At the r2SCAN on r2SCAN+rVV10 geometries level, a C atom (in C2H3O; bonded to O and C, and to O of the surface) of reacted acetic acid (split into C2H3O (on Hf and O) and OH (on Hf)) on bare m-HfO2(001) surface (surface concentration Γ = 0.95 nm⁻²) (remark: the surface is metastable, as it has a lower form; other products may be lower) shows a Bader charge of C (ground state) of 1.66 e.

According to r2SCAN on r2SCAN+rVV10 geometries, a C atom (in C4F6, which has no bond to the surface; bonded to 2 F and 2 C; one of 2 alike) of reacted octafluorocyclobutane (split into C4F6 (with no bond to the surface) and 2 × F (on Si)) on bare Si(100), with buckled dimers (p(2×2)) (coverage 0.85 per nm²) (remark: other products may be lower) has a Bader charge of C (ground state) of 1.32 e, a Bader charge of C (with the core hole, counting its charge) of 0.32 e, an adsorbate's gain of Bader electrons with the core hole (which overstates the charge transfer) of 0.09 and a range of the initial-state C 1s shifts over the like atoms (highest less lowest) of 0.09 eV.